optPBE-vdW predicts that Si substituting for Al in ZrPt3Al2 in P63/mmc (1 in 12) has a density of states within about 0.4 eV of the Fermi level of 0.452 states/eV per atom.
r²SCAN+SOC predicts that the (100) surface of Zr4NS in I41md (7.9 Å film) has a calculated band gap of 0.00 eV.
DFT-r2SCAN predicts that Ba$_{4}$SnGeBi$_{4}$ in Cm has a density of 6.752 g/cm³, a mean distance to the nearest neighbour of 3.123 Å, a lattice constant a of 13.20 Å, a lattice constant b of 4.723 Å, a lattice constant c of 13.44 Å and a β of the conventional cell of 112.2 °.
BEEF-vdW gives a (100)-oriented surface of PtSnTe (platinum tin telluride) in Pca2$_{1}$ (slab thickness = 9.7 Å) a work function of 4.74 eV.
PET-OMat-S (machine-learned potential) predicts that HfNiGe (hafnium nickel germanide) in P6$_{3}$mc has a volume of 15.7 Å³ per atom.
AM05 predicts that NbRbCs$_{2}$OF$_{5}$ in I4mm (remark: doubtful: it includes the strain energy of another functional's geometry) has a formation energy of -2.91 eV per atom.
DFT-HSE06 gives a (010)-oriented surface of cementite-type Cr$_{3}$C (slab thickness = 16.5 Å) a calculated band gap of 0.00 eV.
SCAN predicts that the point defect As$_{\mathrm{Ge}}$ in dinickel germanide in P6$_{3}$/mmc (1 out of 12) (remark: doubtful: it includes the strain energy of another functional's geometry) has a substitution energy of 0.30 eV.
DFT-HSE06 gives the (110) surface of Hf3Se in I-4 (15.3 Å film) (remark: doubtful: it includes the strain energy of another functional's geometry) a surface energy of 1.67 J/m².
DFT (LDA) predicts that CdRbGeAs$_{2}$ in P$\bar{1}$ has a calculated smallest direct gap of 0.697 eV.
BEEF-vdW predicts that Sb$_{2}$TeSe$_{2}$ in C2/m has a bulk modulus of 15 GPa.
DFT-r2SCAN predicts that Co6PdPtNi in Cm (remark: doubtful: it includes the strain energy of another functional's geometry) has a formation energy of -0.02 eV per atom.
vdW-DF-cx gives Co2AsO4Cl in P21/m a largest spin moment on one atom of 2.548 μB.
vdW-DF2 predicts that Ti$_{3}$VMo$_{4}$Pd$_{4}$ intermetallic in I4mm (remark: doubtful: it includes the strain energy of another functional's geometry) has an energy of mixing from VMoPd and TiMoPd in the P4/nmm structure of -1.899 meV/atom.
r²SCAN+D3(BJ) predicts that V$_{2}$Se (vanadium selenide) in P4/nmm has a volume of 15.5 Å³ per atom.
DFT-HSE06 predicts that a (100)-oriented surface of AlGa$_{4}$PSb$_{4}$ in Imm2 (slab thickness = 8.5 Å) has an ionization potential of 4.95 eV.
DFT-HSE06 predicts that the neutral point defect Va$_{\mathrm{Si}}$ in Y$_{3}$PdZn$_{3}$Si$_{2}$ (yttrium palladium zinc silicide) in P31m (27-atom cell, chemical potentials of the pure elements) (remark: doubtful: it includes the strain energy of another functional's geometry) has a formation energy of 2.31 eV.
MS-PBEl predicts that the neutral point defect Va$_{\mathrm{Al}}$ in Cu$_{7}$Al intermetallic in Fm$\bar{3}$m (32-atom supercell, Al-rich conditions) (remark: doubtful: it includes the strain energy of another functional's geometry) has a formation energy of 2.18 eV.
DFT-PBEsol predicts that Nb$_{2}$VSi$_{2}$ (niobium vanadium silicide) in P4/mbm (remark: without LO-TO splitting) has a highest zone-center phonon frequency of 493 cm⁻¹.
DFT-PBEsol predicts that the neutral point defect H$_{\mathrm{i}}$ in Ta$_{6}$CoSn$_{2}$ intermetallic in P31m (periodic cell with 27 atoms) has a density of states within about 0.4 eV of the Fermi level of 0.646 states/eV per atom.
vdW-DF-C09 predicts that the neutral point defect Va$_{\mathrm{O}}$ (next to 2 Mn and 1 Ti) in TiMnO$_{4}$ (titanium manganese oxide) in P2$_{1}$/c (periodic cell with 36 atoms) has a net spin moment of the cell of 0.000 μB and a largest spin moment on one atom of 3.245 μB.
DFT (LDA) gives the (100) surface of Mg2C3 in C2/m (14.0 Å film) an electron affinity of 3.56 eV.
r²SCAN+rVV10 predicts that a 2D form of lithium hexachloroiridate(IV) in R$\bar{3}$ (2 layers thick) has a density of states within about 0.2 eV of the Fermi level of 0.464 states/eV per atom, a spin polarisation near the Fermi level of -86.86 % and a largest spin moment on one atom of 0.572 μB.
DFT-r2SCAN predicts that a (10$\bar{1}$0)-oriented surface of Ti$_{6}$ZnTe$_{2}$ (titanium zinc telluride) in P$\bar{6}$2m (slab thickness = 12.2 Å) has a mean distance to the nearest neighbour of 2.643 Å, a distance between the film's outermost nuclei of 10.48 Å and a shortest distance between two atoms of 2.483 Å.
DFT-HSE06 gives the neutral point defect Va$_{\mathrm{O}}$ (site 1 of 7) in strontium pyrovanadate in P$\bar{1}$ (44-atom cell, chemical potentials of the pure elements) a formation energy of 3.43 eV.
DFT-r2SCAN gives the point defect As$_{\mathrm{O}}$ (site 2 of 2) in Cu$_{4}$O$_{3}$ (copper oxide) in I4$_{1}$/amd (8.33% As-doped) a density of states within about 0.4 eV of the Fermi level of 0.188 states/eV per atom, a spin polarisation near the Fermi level of -49.65 %, a net spin moment of the cell of 4.999 μB and a largest spin moment on one atom of 0.572 μB.
r²SCAN+D3(BJ)-ATM gives the neutral point defect Va$_{\mathrm{Cu}}$ in PdCuGaO$_{4}$ (palladium copper gallium oxide) in Imma (28-atom cell, chemical potentials of the pure elements) (remark: doubtful: it includes the strain energy of another functional's geometry) a formation energy of 1.71 eV.
r²SCAN+D3(BJ) predicts that Rb$_{2}$TiF$_{5}$ (rubidium titanium fluoride) in Immm (remark: doubtful: it includes the strain energy of another functional's geometry) has a formation energy of -3.39 eV per atom.
vdW-DF-cx gives a neutral Ag interstitial in Au2Ag in Cmcm (36-atom cell) (remark: doubtful) a density of states within about 0.4 eV of the Fermi level of 0.261 states/eV per atom.
PET-MAD-S 1.6 (machine-learned potential) predicts that BaIrSnGe (barium iridium tin germanide) in P4/nmm has a lowest optical phonon at the zone centre (negative if imaginary) of -47.70 cm⁻¹.
rVV10 gives the point defect Pb$_{\mathrm{Sn}}$ (site 2 of 2) in Sn$_{4}$GeSe$_{10}$ in P$\bar{3}$m1 (1 out of 12) (remark: doubtful: it relaxed to a cell whose proportions differ from the given one's by over 8%) a density of states within about 0.4 eV of the Fermi level of 0.349 states/eV per atom.
DFT-r2SCAN predicts that a (100)-oriented surface of MnAl$_{3}$ intermetallic in P4$_{2}$/mnm (slab thickness = 15.5 Å) has a mean distance to the nearest neighbour of 2.424 Å, a distance between the film's outermost nuclei of 14.65 Å and a shortest distance between two atoms of 2.395 Å.